Ti6RhS12 [C2/m, #12] by DFT-r2SCAN -> field gradient Vzz (Rh) -1.60 ×10²¹ V/m², field gradient's asymmetry (Rh) 0.13